| formula | space group | case | functional | electron mean free path λ (300 K) [nm] |
|---|---|---|---|---|
| AlB2-type MgB2 | P6/mmm | +1.6% uniaxial strain along [0001] | DFT (PBEsol) | 18.48 |
| rock-salt HfN | Fm-3m | - | DFT (PBEsol) | 6.034 |
| bcc tantalum metal | - | - | DFT (PBEsol) | 3.698 |
| L12 ScGa3 | Pm-3m | - | DFT (r2SCAN) | 8.086 |
| AlB2-type lutetium diboride | - | - | DFT (PBEsol) | 11.72 |
| AlB2-type NbB2 | P6/mmm | - | DFT (PBEsol) | 7.683 |